First-principles data

[CCSD(T) with measured sublimation enthalpies] reaction Ru(CH2CHCHCH2)(PhEt)(g) + 4 HCHO(g) → Ru(s) + 6 C2H2(g) + 4 CO(g) + 6 H2(g), PhEt: ethylbenzene: heat of reaction at 298 K (ΔH) = 12.19 eV
[CCSD(T) with measured sublimation enthalpies] conversion of one WF6(g) with 3 CH3CH2OH(g) to W(s), releasing 3 CH3CHO(g) and 6 HF(g): heat of reaction at 298 K (ΔH) = 3.97 eV